Compound & Symmetry & System & Functional & Remark & Result \\
\hline
Zr(NEtMe)4 adsorbed on bare hexagonal La2O3(0001) & - & coverage 0.83 × 10¹⁴ cm⁻², molecular state & rev-vdW-DF2//r2SCAN+rVV10 & not checked against measurements & ΔE_ads (negative means binding) -2.18 eV \\
fcc Cu Σ5(310)[001] STGB (Ta on a host site at the boundary) & - & coverage of 1 Ta per 0.20 nm² of grain boundary, strained in tension perpendicular to the boundary at 0 K without Poisson contraction, 40-site bicrystal supercell with a smallest lateral dimension of 3.6 Å and boundaries separated by 12 Å & r²SCAN & not checked against measurements & ideal tensile strength change Δσ_max/σ_max(clean GB) 27.3 % \\
uncovered Nb(100) substrate & - & recoil ejection of Nb from the surface, topmost Nb, 9-fold coordinated to Nb atoms of the surface, recoiling along the outward normal with an initial 7.7 eV, lateral cell area 0.87 nm², 0 K, single MD trajectory & r2SCAN molecular dynamics & - & maximum force opposing ejection of the Nb atom 2.69 eV/Å; Nb rise at F_max 1.37 Å; polar ejection angle θ as the Nb clears the surface 1 deg; kinetic energy of Nb parallel to the surface at the moment of escape 0.00 eV; kinetic energy of the substrate when Nb clears the surface 0.16 eV; maximum atomic displacement in the slab as the Nb atom clears the surface 0.36 Å \\
diamond-cubic Ge & - & S_Ge-V_Ge pair, at the measured lattice, charge +1, spin 1/2, about Cs symmetry, nucleus: Ge with 4 Ge at 2.44 to 2.48 Å, 2.48 Å from the atom with the most spin, mean of 2 alike & HSE06 & probably depends on the cell's size; sensitive to the k-mesh & spin-up minus spin-down electron count in the atom's Voronoi cell 0.047 electrons; s-projected spin magnetization within the atom's PAW sphere 0.002 electrons; p-orbital spin population in the atom's PAW sphere 0.020 electrons; d-orbital spin population in the atom's PAW sphere 0.003 electrons \\
amorphous indium zinc oxide with an atomic In:Zn ratio of 1:5 & - & O atom (bonded to 4 Zn; 3.31 Å from the defect) at interstitial H (charge -1; as H on metal; nearest metals In at 1.8 Å, Zn at 1.8 Å, Zn at 2.8 Å, Zn at 2.9 Å and Zn at 3.0 Å) & LAK on r2SCAN geometries & such values missed their lab check; a learned potential made the glass; usually not the lowest form at this charge; the sign means little, as η is near 1 & ¹⁷O quadrupole coupling C_Q (eQV_zz/h) 1.69 MHz \\
reaction Mo(CH2CHCH2)Cp(CO)2* → MoCp(CO)2* + CH2CHCH2* on Mo(110) precovered with 9.1 CO per nm² & - & surface cell area 1.75 nm² & harmonic transition-state theory on optB88-vdW//rev-vdW-DF2 & the same calculation in rev-vdW-DF2 missed its lab check on clean surfaces' barriers; the barrier may be far too high, as the path may not begin at the reactant's lowest pose; may be too fast, as any rise to the separated fragments isn't counted & log10 k_fwd (s⁻¹) at 200 °C 2.3; log10 k_fwd (s⁻¹) at 300 °C 4.2; log10 k_fwd (s⁻¹) at 400 °C 5.6 \\
AlInP2 & P-4m2, No. 115 & Zr_Al defect & HSE06 & this method missed its lab check on levels & E_ZPL (hole capture, initial charge 0) 1.47 eV; reorganization energy for hole capture by the q = 0 defect 0.14 eV; average vibrational quantum for hole capture by a center of charge 0 38 meV; lower bound on the Huang–Rhys factor S for hole capture in charge state 0 3.8; classical activation energy for non-radiative capture of a hole by the defect with charge 0 3.03 eV; free-to-bound emission peak (radiative hole capture, initial q = 0) 1.32 eV \\
amorphous Ga2O3 & - & O atom (bonded to 4 Ga at 1.93 to 2.20 Å), defect-free, quenched sample 8 & r²SCAN & such values missed their lab check; a learned potential made the glass & ¹⁷O quadrupole coupling C_Q (eQV_zz/h) -2.22 MHz; EFG asymmetry parameter η 0.17 \\
amorphous In-Zn oxide (In:Zn = 1:1) & - & O atom (bonded to 4 In; 3.24 Å from the defect) at interstitial H (charge -1; as a hydroxyl; nearest metals In at 2.5 Å, In at 2.5 Å, In at 2.7 Å, Zn at 2.8 Å and In at 2.9 Å) & HSE06 on r2SCAN geometries & such values missed their lab check; a learned potential made the glass; it may ionize in a larger cell; metals trap two of the electrons, and in HSE06 such forms are almost never as stable as charge +1 & ¹⁷O quadrupole coupling C_Q (eQV_zz/h) 3.06 MHz \\
HfO2 & Pca21, No. 29 & N_O-N_O pair, charge -1, spin 1/2, on the O site with 3 Hf at a mean 2.10 Å and the O site with 4 Hf at a mean 2.18 Å, about C1 symmetry, nucleus: Hf with 6 O at 2.02 to 2.24 Å and 1 N at 2.17 Å, 2.17 Å from the atom with the most spin & r2SCAN on HSE06 geometries & this charge is never the stable one; the electron may be partly the host's own & spin-up minus spin-down electron count in the atom's Voronoi cell -0.004 electrons \\
single Mg-for-Si substitution 3.4 Å under the mixed Si–Ti termination of TiSi(210) & - & cell axes ordered b < c < a & rev-vdW-DF2 & - & height of Mg relative to the top atomic plane of the clean surface -3.30 Å; shift of Mg from its lattice site 0.17 Å; shortest d(Mg–Si) 2.48 Å; shortest d(Mg–Ti) 2.62 Å; AIM atomic charge q_Mg 1.11 e; maximum atomic displacement d_max in the host 0.25 Å \\
amorphous Ga-Zn oxide (Ga:Zn = 2:1) & - & Ga atom (bonded to 4 O; to 5 O without the defect; 2.37 Å from the defect) at an O vacancy (charge +2; the missing O was bonded to 3 Ga; nearest metals Ga at 2.3 Å, Ga at 2.4 Å, Ga at 2.7 Å, Zn at 2.9 Å and Ga at 3.1 Å) & LAK on r2SCAN geometries & such values missed their lab check; a learned potential made the glass; includes a lasting rearrangement of the glass & quadrupole interaction constant C_Q of the ⁷¹Ga nucleus 13.5 MHz \\
amorphous gallium zinc oxide with an atomic Ga:Zn ratio of 1:1 & - & Zn atom (bonded to 4 O at 1.94 to 2.01 Å), quenched sample no. 7, free of defects & HSE06 on r2SCAN geometries & such values missed their lab check; a learned potential made the glass & ⁶⁷Zn quadrupolar coupling constant C_Q 11.6 MHz \\
InP(110) slab, initially bare, with O surface coverage of 12.2 atoms per square nanometre & - & removal of one surface atom as InO(g), 1.47 nm² surface cell & r2SCAN+rVV10 & not checked against measurements; a rebuilt layer, which a real surface needn't reach; an upper bound & energy required for removal at the least strongly held site found, any ligands being taken from the surface 5.36 eV \\
180° domain wall on (11-20) in wurtzite-type GaN containing a N vacancy & - & (11-20) armchair IDB, defect in the +1 charge state, 114 Å² of wall per defect, wall constrained to stay flat while moving & HSE06 on r2SCAN+rVV10 geometries & not checked against measurements; uncorrected for its images' field, which can attract the wall & activation energy of the single wall step that crosses the defect, taken in the easier direction 1.993 eV; domain-wall step barrier through the defect, harder direction 1.993 eV; overall migration barrier of the domain wall past the defect in the easier direction 2.544 eV; overall barrier to wall passage through the defect, higher-barrier direction 2.544 eV \\
Nb4N3 & I4/mmm, No. 139 & V_Nb–Cl complex, energetically most favorable Nb site, Cl adjacent to 5 Nb and 8 N & RPBE on rescaled r2SCAN geometries & not checked against measurements & interstitial Cl–vacancy binding energy without zero-point correction (positive = attractive) 2.58 eV; Eb(Cl–vacancy) for interstitial Cl (positive = bound, incl. r²SCAN ZPE) 2.58 eV \\
zinc-blende SiGe & F-43m & Ga on Si's site next to P on Ge's site, an ordered alloy, charge 0, atom: Ga with 3 Ge at 2.42 to 2.43 Å and 1 P at 2.44 Å, part of the defect & r2SCAN ΔSCF & such values missed their lab check, which had only other elements; one k-point can split like atoms by about 0.3 eV & Ga 2p core-level shift with respect to Ga_Si in the -1 charge state 0.66 eV; initial-state contribution to the Ga 2p core-level shift relative to substitutional Ga on the Si site in charge state -1 0.58 eV; Ga 2p XPS shift due to final-state effects (referenced to gallium substituting for silicon in the -1 charge state) 0.08 eV \\
amorphous In-Ga-Zn-O (In:Ga:Zn = 1:1:4) & - & O atom (bonded to 2 In and 2 Zn; 3.14 Å from the defect) at an O vacancy (charge 0; the missing O was bonded to 1 In and 3 Zn; nearest metals Zn at 1.5 Å, Zn at 1.6 Å, Zn at 1.6 Å, In at 2.4 Å and Zn at 3.6 Å) & LAK on r2SCAN geometries & such values missed their lab check; a learned potential made the glass & ¹⁷O quadrupole coupling C_Q (eQV_zz/h) -1.29 MHz \\
the gas-phase dissociative electron attachment e⁻ + Hf(OMe)4(thf) → Hf(OMe)3(thf) + OCH3⁻ & - & thf: tetrahydrofuran & B2GP-PLYP-D3(BJ)//ωB97X-D3(BJ) & not checked against measurements & thermochemical threshold at 0 K 3.68 eV \\
reaction H2* + Cl* → HCl* + H* on Si-terminated MnP-type RhSi(011) (axes b < a < c) precovered with 8.8 Cl per nm² & - & surface cell area 1.58 nm² & optB88-vdW//rev-vdW-DF2 & the same calculation in rev-vdW-DF2 missed its lab check on clean surfaces' barriers; it binds differently on the clean surface & coverage-induced shift of the transition-state energy from its clean-surface value, both relative to the gas phase 0.55 eV \\
amorphous SiBCN with 8 at.% H (Si28B24N54C8H10 model) & - & reaction B-C + CH3OH → B-OCH3 + H-C of one molecule with one B-C bond, for a single 1.65 Å bond selected for its low transition-state energy, attacked B coordinated by 2 N and 1 C, leaving C by 3 B and 1 Si at 103°, 113° and 117° to that bond & r2SCAN on r2SCAN+rVV10 geometries & the same calculation in r2SCAN+rVV10 missed its lab check on reaction energies; the glass is a bond-switching model; this glass's gap and easiest reactions may be those of defects & reaction energy relative to the gas-phase molecule and the pristine glass (negative = exothermic) -0.78 eV \\
H substituting for one Ta atom at a depth of 4.2 Å in Si-terminated TaSi2(10-12) & - & H at the vacancy edge, cost of creating the vacancy included & r2SCAN+rVV10 on rescaled rev-vdW-DF2 geometries & the same calculation in rev-vdW-DF2 missed its lab check on pure metals & ΔE_sub for H replacing Ta, gas-phase ½ H2 and solid Ta references 4.28 eV \\
(100) slab of the tetragonal P42/nmc polymorph of Hf0.5Zr0.5O2 between short-circuited Ni(001) capacitor plates & - & 8 cation planes thick, ordered alloy, clamped to the polar phase's lattice, pseudocubic indices, fourfold axis in the plane along the polar phase's long axis, fcc Ni strained to fit the film, abrupt single-domain model & RPBE on r2SCAN+rVV10 geometries & not checked against measurements & magnitude of the out-of-plane electric field in the film 0.0 MV/cm \\
otherwise H-covered Si0.75Ge0.25(001)-2×1, strained to the lattice of Si (−1.0%) & - & reaction Cl* + H* → HCl(g) (recombinative desorption) at neighbouring atoms of two dimers in one row (Si-Cl and Ge-H), 2.36 nm² cell & r2SCAN+rVV10 & this method missed its lab check on barriers; a lower path may exist; one random arrangement of the alloy; the saddle may be that of another motion & activation energy Ea 2.81 eV; energy barrier of the reverse surface reaction, from adsorbed products 0.10 eV; ΔE‡_overall, largest rise from any state to a subsequent one, desorption step included 2.91 eV \\
a Si vacancy with added 4 H near the interface of Si4O5N2 on Si(001) & - & 3.4 Å into the Si from interface 1 & HISS & one site in one model; a nearby site is lower; a lower state of another sort isn't counted; not checked against measurements & binding energy vs. 4 free H atoms (bound if > 0), Fermi energy at the valence-band maximum of Si 12.95 eV; binding energy w.r.t. 4 gas-phase H atoms (positive when bound), Fermi level at the conduction band edge of Si 12.82 eV \\
zinc blende GaP & F-43m, No. 216 & Ti_Ga defect, charge 0, spin 1/2, about D2 symmetry, nucleus: Ti with 4 P at 2.42 to 2.43 Å, part of the defect and with the most spin & HSE06 & transition-metal guests' couplings missed their lab check; much of the isotropic part may be the PAW potential's error; the orbital term is left out, and may be large & isotropic hyperfine parameter a for ⁴⁷Ti 25.2 MHz \\
amorphous In-Ga-Zn-O (In:Ga:Zn = 3:2:1) & - & Zn atom (bonded to 4 O; 3.80 Å from the defect) at an O vacancy holding one H (charge -1; as H on metal; the missing O was bonded to 2 In, 1 Ga and 1 Zn; nearest metals Ga at 2.1 Å, In at 2.1 Å, Zn at 2.5 Å, In at 2.5 Å and In at 3.6 Å) & r²SCAN & not checked against measurements; a learned potential made the glass; metals trap two of the electrons, and in HSE06 such forms are almost never as stable as charge +1; includes a lasting rearrangement of the glass; without the cell's charged background, about 0.2 eV higher per unit of positive charge; with the core hole its sign may differ & Zn 1s BE shift (initial state only) vs. mean Zn BE of the defect-free film 0.12 eV; Zn 1s binding energy shift without final-state effects, relative to the same atom in the absence of the defect 0.02 eV \\
Si3Ge (P-4m2) with Tl on 4.17% of the Si sites (1.5×10²¹ cm⁻³) & - & ordered alloy, periodic array of neutral dopants, site beside 2 Si and 2 Ge, at the undoped r2SCAN lattice, site symmetry mm2, no spin-orbit coupling & LAK on r2SCAN geometries & not checked against measurements; another form is close in energy, and other methods may prefer it & rms hole–impurity matrix element times supercell volume at momentum transfer 0.81 Å⁻¹, 0.34 eV from the band edge 200 eV Å³ \\
product complex of the gas-phase protolysis Nb((CH3)3CN)(N(CH3)2)3 + (CH3)2NNH2 → Nb(CH3N(CH3)NH)((CH3)3CN)(N(CH3)2)2 + HN(CH3)2 & - & in the singlet electronic state & ωB97X-D3(BJ) & - & H-N internuclear distance for the bond formed in going from reactants to products 1.03 Å; Mayer bond order (MBO) of the H–N bond created during the reaction 0.91 \\
β-Si3N4(0001) with OH and NH coverages of 6.0 and 6.0 nm⁻² & - & one impact of a neutral 50 eV Ar atom, incident along the normal, on a line that passes 1.51 Å from H 1.1 Å above the top and 0.44 Å from H 0.5 Å above the top, slab temperature 0 K, depth below the host's uppermost atom (above it counts as negative) & r2SCAN molecular dynamics & one trajectory, not a mean & kinetic energy carried by the projectile 0.8 fs into the trajectory 50.03 eV; kinetic energy carried by the projectile 5 fs into the trajectory 49.92 eV; kinetic energy carried by the projectile 9.2 fs into the trajectory 48.93 eV; kinetic energy carried by the projectile 13.4 fs into the trajectory 43.63 eV; kinetic energy carried by the projectile 18.4 fs into the trajectory 27.11 eV; kinetic energy carried by the projectile 24.9 fs into the trajectory 13.17 eV \\
N2H4 on the bare titanium (0001) surface & - & coverage 0.84 × 10¹⁴ cm⁻², molecular state & rev-vdW-DF2 & the program warned about an electronic state; at best metastable, as a reacted form is lower in r2SCAN+rVV10 & shortest bond from adsorbate N to surface Ti 2.25 Å \\
wurtzite AlN & - & Mg_Al-V_Al pair, μ_tot(q = -2) = 2 μB, μ_tot(q = -3) = 1 μB & r²SCAN & the pair isn't bound at some charges; such values missed their lab check & free-to-bound emission linewidth at 0 K (electron capture in charge state -2) 0.50 eV; PL band width W(0 K) for hole capture by the -3 state 0.42 eV \\